Calculated properties

amorphous Al₂O₃/monolayer WSe₂ stack, O atom (bonded to 4 Al at 1.83 to 2.06 Å; 3.1 Å into the amorphous Al2O3 from the interface) in a stack; HSE06 ΔSCF on HSE06+D3(BJ) geometries (remark: atoms' shifts narrowly missed their lab check; one small model of the interface); oxygen 1s binding energy minus its average over the interior of the amorphous Al₂O₃ layer: 0.22 eV
tetragonal (P42/nmc) phase of HfO₂ doped with Er on 6.25% of cation sites, with 1.56% of the O sites vacant for charge compensation, polar-phase (111) in-plane lattice, ε∥ = 0%, this phase in its lowest-energy epitaxial orientation, single quasirandom Hf₃₀Er₂O₆₃ supercell; LDA (remark: the same calculation in r2SCAN+rVV10 missed its lab check; the tetragonal cell is distorted, and is tetragonal only on average); mean static k value at fixed strain: 30.9; static εzz at fixed strain, z along the film normal and the fourfold axis at about 55° to z: 28.9; lowest principal static dielectric constant at constant strain: 21.5; middle eigenvalue of the static dielectric tensor at fixed strain: 32.0; highest principal static relative permittivity at constant strain: 39.2
corundum (aluminum oxide), As on the Al site (AsAl), net charge 0 e; r2SCAN; ⟨q_Bader⟩ over 3 O atoms at 2.0 Å from the defect centre: -1.54 e; ⟨q_Bader⟩ over 3 O atoms at 2.1 Å from the defect centre: -1.56 e; QTAIM charge of a single Al atom 2.8 Å away from the defect centre: 2.51 e; ⟨q_Bader⟩ over 3 Al atoms at 2.9 Å from the defect centre: 2.51 e; ⟨q_Bader⟩ over 3 O atoms at 3.2 Å from the defect centre: -1.67 e; ⟨q_Bader⟩ over 2 Al atoms at 3.2 Å from the defect centre: 2.51 e
a-InGaZnO (In:Ga:Zn = 5:1:3), O atom (bonded to 2 Ga and 1 Zn; 2.69 Å from the defect) at interstitial H (charge -1; as H on metal; nearest metals In at 1.8 Å, Ga at 2.0 Å, Ga at 2.6 Å, Zn at 2.8 Å and In at 3.4 Å); r2SCAN (remark: not checked against measurements; a learned potential made the glass; usually not the lowest form at this charge; without the cell's charged background, about 0.2 eV higher per unit of positive charge; with the core hole its sign may differ); O 1s BE shift (initial state only) vs. mean O BE of the defect-free film: -0.23 eV; initial-state chemical shift of the O 1s XPS binding energy from the same atom's defect-free value: -0.12 eV
NiAl3 (Pnma); RPBE//rev-vdW-DF2; formation energy per atom: -0.40 eV atom⁻¹; vs experiment: formation enthalpy = -150.6 kJ/mol
isolated neutral Mg–Rh diatomic system, lowest potential curve found, separated-atom asymptote set to zero; scalar-relativistic CCSD(T) (remark: not checked against measurements); interatomic potential at 1.1 Å: 56.88 eV; interatomic potential at 1.2 Å: 35.85 eV; interatomic potential at 1.3 Å: 22.57 eV; interatomic potential at 1.4 Å: 14.27 eV; interatomic potential at 1.5 Å: 9.032 eV; interatomic potential at 1.6 Å: 5.371 eV
amorphous InGaO_x (In/Ga = 1/2), O atom (bonded to 1 In and 2 Ga; 3.01 Å from the defect) at interstitial H (charge -1; as H on metal; nearest metals Ga at 1.5 Å, Ga at 2.1 Å, In at 2.8 Å, Ga at 2.8 Å and In at 2.9 Å); LAK on r2SCAN geometries (remark: such values missed their lab check; a learned potential made the glass; usually not the lowest form at this charge); nuclear quadrupole coupling constant C_Q of ¹⁷O: 4.87 MHz
Ru(0001) surface with a monolayer of hydrogen adsorbed at fcc hollow sites, surface Ru atom (bonded to 2 H and 9 Ru; level with the adsorbate-free surface's top heavy atom; one of 3 alike) beside reacted Ti(NMe2)4 (turned into C8H25N4Ti (with H from the slab, with no bond to the surface)), surface coverage 0.99 nm⁻²; r2SCAN ΔSCF on r2SCAN+rVV10 geometries (remark: its lab check passed, but had no case like this; other products may be lower); Ru 3d5/2 core-level binding energy relative to EF (calibrated against one experimental peak): 279.71 eV; binding energy offset of the ruthenium 3d5/2 photoemission peak from the substrate's own peak: -0.28 eV; Ru 3d5/2 CLS in the initial-state approximation, relative to the substrate peak: -0.22 eV; screening component of the substrate-referenced ruthenium 3d5/2 binding-energy shift: -0.06 eV
In₂O₃ (amorphous), O atom (bonded to 3 In at 2.12 to 2.19 Å), defect-free, melt-quenched sample 1; LAK on r2SCAN geometries (remark: such values missed their lab check; a learned potential made the glass); nuclear quadrupole coupling constant C_Q of ¹⁷O: 3.89 MHz
InGaZnO₄ in a low-density amorphous state at 5.53 g/cm³, In atom (bonded to 5 O; 3.75 Å from the defect) at an O vacancy (charge 0; the missing O was bonded to 1 In and 2 Ga; nearest metals Ga at 1.5 Å, In at 1.7 Å, Ga at 2.5 Å, Zn at 3.3 Å and In at 3.4 Å); LAK on r2SCAN geometries (remark: such values missed their lab check, which had only other elements; a learned potential made the glass); C_Q (e²qQ/h) of ¹¹⁵In: -193 MHz
Ni in the Σ = 5 (310) symmetric tilt boundary of fcc Cu, tilt axis [001], dopant on Cu site, 4.95 dopant atoms/nm²; r2SCAN + Landauer transport (remark: this method missed its lab check on pure metals' clean boundaries; the solute hardly binds there; the solute's site lies off the boundary plane); impurity-induced excess boundary resistance (resistance × area): 0.094 fΩ m²; specific resistance (resistance × area): 0.247 fΩ m²; R̄: 22.0 %; area-normalised Landauer conductance, G/A: 0.8923 ×10¹⁵ S/m²
wurtzite aluminum nitride (P6₃mc), Ge on the N site (GeN), charge 0, spin 1/2, about C1 symmetry, nucleus: Al with 3 N at 1.85 to 1.89 Å and 1 Ge at 2.27 Å, 2.27 Å from the atom with the most spin; PBEsol on HSE06 geometries (remark: the isotropic part lacks core polarization); isotropic component of the aluminum-27 hyperfine interaction: 63.4 MHz; ²⁷Al anisotropic hyperfine constant b (A∥ = a + 2b): 12.5 MHz
gas-phase reaction B(NEt2)3 → B(NHEt)(NEt2)2 + C2H4; PBE0-D3(BJ) (remark: not checked against measurements); one-step activation enthalpy at 298 K: 290.9 kJ/mol; one-step entropy change on activation at 298 K and 1 bar: 5 J/(mol K)
gaseous SnMe2(NH2)2, name: diamidodimethyltin; ωB97X-D3(BJ); Hirshfeld charge on Sn: 0.60 e; Hirshfeld fragment charge per coordinated methyl group: -0.09 e; Hirshfeld partial charge of each amido group: -0.21 e
methylated silica glass (SiCOH) with three Si atoms for every two methyl groups (simulation cell Si₂₇C₁₈O₄₅H₅₄), one N2 molecule, at the bottleneck in one periodic cell, closest contact 2.61 Å between N of the gas and H of the glass, opening centred 2 Å from the nearest atom of the undisturbed structure; PBE0-D3(BJ) on r2SCAN+rVV10 geometries (remark: not checked against measurements; the glass is a bond-switching model; the top is approximate, as no saddle converged); permeation energy barrier ΔE_perm (top of the easiest pathway through the glass, with the free gas as zero): 0.05 eV; Ea for diffusion (highest transition state on the easiest route through the glass vs. the most stable site): 0.32 eV
monoclinic (P21/c) Hf0.5Zr0.5O2 with Ba on 9.38% of the cation sites and compensating vacancies on 4.69% of the O sites, stress-free, one quasi-random Zr15Hf14Ba3O61 cell; r2SCAN+rVV10; average dynamical charge of Ba, Born (transverse): 2.85 e; average dynamical charge of Hf, Born (transverse): 5.15 e; average dynamical charge of Zr, Born (transverse): 5.20 e; average dynamical charge of O, Born (transverse): -2.60 e
scission of surface-bound CH₂C(O)CHCCHC into surface-bound CCHCCHCO and CH₂ on Rh(111); r2SCAN+rVV10//rev-vdW-DF2 (remark: not checked against measurements; the slab's lower magnetic state isn't used); reaction energy relative to isolated adsorbed species, without coadsorbate interactions: 0.15 eV
an extra Co atom in organosilicate glass (SiCOH) with two methyl groups to three Si, charge +1, mean over cells; r2SCAN+rVV10 on r2SCAN geometries (remark: not checked against measurements; the glass is a bond-switching model); migration barrier over 10 Å from the lowest-energy site: 0.83 eV
aqueous conversion of [MoF3(OH)(H2O)2] (distorted octahedral, triplet) to [MoF3(OH)(H2O)2] (octahedral, singlet); LC-ωPBE-D3(BJ)/SMD//B3LYP-D4 with no outer waters (remark: not checked against measurements); standard Gibbs energy change (ΔG°, 25 °C): 91.4 kJ/mol
acetic acid adsorbed on fluorinated monoclinic HfO2(-111), with 18.3 F per nm², not dissociated, surface concentration 0.76E14 cm-2; RPA@PBEsol//r2SCAN+rVV10 (remark: not checked against measurements; the surface is metastable, as it has a lower form; a bond of the surface opens); electronic adsorption energy ΔE_ads, exothermic negative: -1.36 eV
Si(100)-(2×1), with one F on each dimer atom, etch step (*Si)2(*SiF)SiF + HF(g) → (*Si)2SiF2 + *SiHF (HF breaking the Si-Si dimer bond), 1.18 nm² cell; rev-vdW-DF2//r2SCAN+rVV10 (remark: not checked against measurements); adsorption energy before reaction (negative if bound): -0.24 eV; energy change from the separated reactants to the product: -1.47 eV
splitting of SiClN(CH₃)₂* into N(CH₃)₂* and SiCl* on the CoSi₂(111) surface with silicon as the outermost layer; RPBE//rev-vdW-DF2; intrinsic activation energy of the surface step, from the adsorbed reactant: 0.33 eV
alpha-quartz silica (P3₂21), B in an interstitial position (Bᵢ), best-case growth conditions for incorporation, μ_B = -0.12 eV with the elemental standard state as zero; r2SCAN with HSE06 band edges (remark: a lower state may be missing; an unsure finite-size correction; not checked against measurements); defect formation energy ΔHD,q (q = +3, EF = EV): -5.37 eV; defect formation energy ΔHD,q (q = +2, EF = EV): -1.98 eV; defect formation energy ΔHD,q (q = -3, EF = EV): 25.32 eV
Sc₅Re₂C₇ (Cmmm), c < a < b setting; r2SCAN; lattice parameter a: 7.771 Å; b-axis length: 13.662 Å; unit-cell parameter c: 3.213 Å
titanium trialuminide (I4/mmm), shear displacement by [11̄0] across the (112) plane, interlayer distance across the slip plane: 2.29 Å; PBEsol on r2SCAN geometries (remark: not checked against measurements); γ_usf with in-plane atomic positions held fixed and relaxation along the plane normal: 893 mJ/m²
isolated neutral Be–Hg diatomic system, head-on impact, CM-frame energies, lowest electronic state obtained; scalar-relativistic LDA (remark: not checked against measurements); r_min(E = 1000 eV): 0.3999 Å; r_min(E = 3000 eV): 0.2559 Å
reaction of adsorbed H₂ with adsorbed F to give adsorbed HF and adsorbed H on Mo(110) pre-covered with 10.7 F atoms per nm², simulation cell of 1.12 nm² in the surface plane; optB88-vdW//rev-vdW-DF2 (remark: the same calculation in rev-vdW-DF2 missed its lab check on clean surfaces' barriers; the layer has a lower arrangement that the search missed; the clean surface's value is doubtful); change in apparent activation energy relative to the clean surface, both measured from the gas phase: 0.61 eV
AuAl (P2₁/m); PBEsol; lattice parameter a: 6.325 Å; b-axis length: 3.3436 Å; unit-cell parameter c: 6.3974 Å
process AsO₂Cl(g) + e⁻ → AsOCl(g) + O⁺(g) + 2e⁻; PBE0-D3(BJ)//ωB97X-D3(BJ) (remark: not checked against measurements); thermochemical threshold at 0 K: 16.57 eV
SrHfO₃ (perovskite, 8 f.u.) with Y-for-Hf substitution (×2) and O vacancy (×1), lowest-energy configuration found, zero stress, space group Pm, pseudocubic axes a ≤ b ≤ c, single-domain response at 0 K and constant strain; LDA (remark: not checked against measurements); large-signal εr (E ∥ a, ±1 MV/cm): 33.4; field-induced polarization along a at 1 MV/cm: 2.87 μC/cm²; energy storage density at 1 MV/cm along the a axis: 1.44 J/cm³
gaseous MoSF4⁻, doublet, anion of: tetrafluorosulfidomolybdenum; ωB97X-D3(BJ); Hirshfeld charge on Mo: 0.70 e; Hirshfeld charge on S: -0.36 e; Hirshfeld atomic charge of each F: -0.34 e; Hirshfeld ρs(Mo): 0.88; Hirshfeld ρs(S): -0.07; Hirshfeld Nα − Nβ for each F atom: 0.05
Mg-Zr co-doped wurtzite Al₀.₇₅Sc₀.₂₅N with 2.08% Mg and 2.08% Zr on the cation sites, 0 GPa, Al₃₄Sc₁₂ZrMgN₄₈ quasirandom supercell, single configuration; r2SCAN+rVV10; average Born effective charge of Zr perpendicular to the c axis: 4.01 e; mean Z*33 of Zr (3 ∥ c): 4.37 e; average Born effective charge of N perpendicular to the c axis: -2.72 e; mean Z*33 of N (3 ∥ c): -2.88 e